Calculated properties

When HgNpGe2O8 (C2/m) is calculated with r²SCAN, the electron mass (along b) is 6.6 m_e and the electron mass (along a) is 10 m_e.
We ran r²SCAN on Mn2MoAl (P4/mmm, no. 123) and found that its states at the Fermi level is 0.59 per eV per atom.
We ran r²SCAN on NbCoNi (Cmcm, no. 63) and found that its mean spins with what they induce (Co) is 1.45 μB.
When FePd3Al4 (P4/mmm, no. 123) is calculated with r²SCAN (remark: With all its spins parallel, the crystal lies 100 meV per spin above this order in r2SCAN, which is far less than in the model. So its spins don't follow the model, and none of these values can be relied on), the mean spins with what they induce (Fe) is 1.19 μB.
When VCr2Fe (F-43m, no. 216) is calculated with r²SCAN, the magnetic moment is 0.22 μB per atom.
We ran r²SCAN on Tl2Pb2OsO6 (C2/m, no. 12) and found that its electrons per atom (filled shells, Tl 6s) is 1.7, its band centre from the Fermi level (filled shells, Tl 6s) is -4.91 eV, its electrons per atom (filled shells, Tl 6p) is 0.7, its band centre from the Fermi level (filled shells, Tl 6p) is -4.38 eV, its electrons per atom (filled shells, Pb 6s) is 1.7 and its band centre from the Fermi level (filled shells, Pb 6s) is -7.24 eV.
When Ta2V (Cmcm, no. 63) is calculated with r²SCAN, the absorption of a small sphere in water (400 to 700 nm) is 9.3 μm²/μm³ and the absorption of a small sphere in water (700 to 1350 nm) is 3.0 μm²/μm³.
We ran r2SCAN+rVV10 on C24H18Cu2I2N4O3 (C2, no. 5) and found that its mean Bader basin volume (N) is 13.6 Å³, its mean Bader basin volume (H) is 5.8 Å³, its mean Bader basin volume (Cu) is 14.8 Å³, its mean Bader basin volume (C) is 9.7 Å³, its mean Bader basin volume (O) is 16.3 Å³ and its mean Bader basin volume (I) is 40.5 Å³.